Computed values

monoclinic ZrO2 (space group P21/c), Ir on Zr's site, charge -3, atom: Ir with 4 O at 2.00 to 2.08 Å and 2 Zr at 2.68 to 2.78 Å, part of the defect by HSE06 ΔSCF on r2SCAN geometries (remark: such values missed their lab check, which had only other elements; the frozen core may make Ir's shifts too large) → Ir 4f core-level binding energy shift relative to substitutional Ir on the Zr site in charge state -1 -2.43 eV